Computed values

[r2SCAN-D4//ωB97X-D3(BJ)] cleavage of the RuCl₂–H bond in gas-phase RuHCl₂ (remark: not checked against measurements): bond dissociation energy at 0 K = 2.45 eV